Pb₂RuCaO₆ (space group P2₁/c) / AM05 / N(E) within ~0.4 eV of E_F: 0.425 states/eV per atom / spin polarization ratio near the Fermi energy: 8.06 % / largest atomic spin magnetic moment: 0.836 μ_B
CaLaPt4Sn2 (space group P-6m2) / optB88-vdW / N(E) within ~0.4 eV of E_F: 0.499 states/eV per atom